First-principles data

r2SCAN+rVV10 predicts that the reaction Al-O + H2 → Al-H + H-O of one molecule with one Al-O bond in glassy Al2SiO5 (at one 1.87 Å bond picked as typical, with the attacked Al bonded to 5 O, and the leaving O to 4 Al at angles of 84°, 123° and 138° to the bond, with the molecule beside it, before it reacts) (remark: a learned potential made the glass) has a distance between the attacked Al and the leaving O of 1.88 angstrom, a distance between the attacked Al and the attacking H of the molecule of 3.18 angstrom, a distance between the attacking H of the molecule and the transferred H of 0.75 angstrom and a r(leaving O···transferred H) of 2.63 angstrom. r2SCAN+rVV10 gives the reaction Al-O + H2O → Al-OH + H-O of one molecule with one Al-O bond in glassy LaAlO3 (at one 1.73 Å bond picked as typical, with the attacked Al bonded to 4 O, and the leaving O to 2 Al and 2 La at angles of 84°, 118° and 131° to the bond, with the molecule beside it, before it reacts) (remark: a learned potential made the glass; other bonds change too) a distance between the attacked Al and the leaving O of 1.75 angstrom, a d(Al–O) between the attacked atom and the O from the molecule of 3.19 angstrom, a distance between the attacking molecule's oxygen and the transferring hydrogen of 1.00 angstrom and a r(leaving O···transferred H) of 1.60 angstrom. r2SCAN+rVV10 predicts that the reaction Al-O + NH3 → Al-NH2 + H-O of one molecule with one Al-O bond in glassy Al3O3N (at one 1.86 Å bond picked as typical, with the attacked Al bonded to 5 O and 1 N, and the leaving O to 3 Al at angles of 129° and 140° to the bond, in the product) (remark: a learned potential made the glass; other bonds change too) has a distance between the attacked Al and the leaving O of 2.66 angstrom, a d(Al–N) between the attacked atom and the N from the molecule of 1.88 angstrom, a distance between the attacking molecule's nitrogen and the transferring hydrogen of 2.44 angstrom and a r(leaving O···transferred H) of 1.06 angstrom.